Calculated properties

The (110) face of Sr2AuSb (Fm-3m) (8.2 Å thick film) was studied in PET-OMat-S (machine-learned potential), where its surface energy per unit area equals 0.5 J m⁻².

Within r2SCAN+rVV10, the (100) face of nickel bismuthide (Cmcm) (5.5 Å thick film) is found to have a surface energy per unit area of 1.0 J m⁻².

Within r²SCAN, the (100) face of Li2AgAsS4 (I-42m) (5.5 Å thick film) is found to have a surface energy per unit area of 0.5 J m⁻².

Within PET-OMAD-S+D3(BJ) (machine-learned potential), the (11-20) surface of Ga5NP3As (R3m) (5.6 Å film) is found to have a surface energy per unit area of 1.0 J m⁻².

The (10-10) face of ScHfP2 (R-3m) (4.2 Å thick film) was studied in r2SCAN+SOC (remark: doubtful: it includes the strain energy of another functional's geometry), where its surface energy per unit area equals 1.5 J m⁻².

The (111) surface of Ca6Mg2O (Fm-3m) (11.7 Å film) was studied in HSE06 (remark: doubtful: it includes the strain energy of another functional's geometry), where its surface energy per unit area equals 0.6 J m⁻².

Within r²SCAN, the (100) surface of CaRh2Al2 (P4/mbm) (11.1 Å film) is found to have a surface energy per unit area of 1.9 J m⁻².

The (100) face of YCo2AlC (Cmcm) (7.6 Å thick film) was studied in r²SCAN, where its surface energy per unit area equals 2.3 J m⁻².